First-principles data

Calculations on NbFe2B4 [Immm] with r2SCAN meta-GGA yield a largest atomic magnetic moment of 2.01 Bohr magnetons, a volume magnetization μ_0M of 0.00 T, a spin polarization ratio at the Fermi energy (absolute value) of 0.00 % and a min(E_non-FM) − E_FM of -51 meV per magnetic atom.